Simulation summary

As measured, unstrained RuSrO3 (Pnma) has a saturation moment per atom of 0.32 μB. With PW91, we obtain for RuSrO₃ (space group I4/mcm, tetragonal) (biaxial ε∥ = -0.8%, (001) plane) a magnetization M of 0.35 μB/atom.
With r2SCAN, we obtain for ZnCr2O4 (space group I41/amd) a magnetization M of 0.00 μB/atom.
Calculations on TiCoTlF₇ (space group Cmcm, orthorhombic) with r2SCAN yield a magnetization M of 0.30 μB/atom.
With PBE+U, we obtain for Mn₂La₃O₇ (space group Cmcm, orthorhombic) a magnetization M of 0.75 μB/atom.
Calculations on Mn₃CoLiO₈ (space group R3̄m, rhombohedral) with PBE+U yield a magnetization M of 0.69 μB/atom.
With HSE03, we obtain for TiY₃O₆ (space group P6̄2m, hexagonal) (biaxial ε∥ = -1%, (0001) plane) a magnetization M of 0.10 μB/atom.
Calculations on HfWTi2O8 (space group C222) with LDA yield a magnetization M of 0.08 μB/atom.
With PBE, we obtain for VHfO₄ (space group P4/mmm, tetragonal) (fixed HfZrO₄ cell) a magnetization M of 0.17 μB/atom.